K3MnO8V2 (C2/m, No. 12); r2SCAN+U; density 3.25 g/cc; decomposition energy ΔE_d (compound minus competing phases) 2 meV/atom
K3O8Os2 (C2/m, No. 12); r2SCAN; density 4.70 g/cc; decomposition energy ΔE_d (compound minus competing phases) 24 meV/atom; E_coh 4.66 eV/atom; Fermi-level density of states 0.48 per eV per atom
GeNa2O6Te (P-31c, No. 163); r2SCAN; density 4.67 g/cc; decomposition energy ΔE_d (compound minus competing phases) 20 meV/atom; E_coh 4.20 eV/atom
FeSbTe (P2_1/c, No. 14), spin polarization neglected; r2SCAN; density 8.24 g/cc; E_coh 3.14 eV/atom; vs measured: FeSbTe (arsenopyrite type, P21/c): density 7.97 g/cm³ (298 K, X-ray density)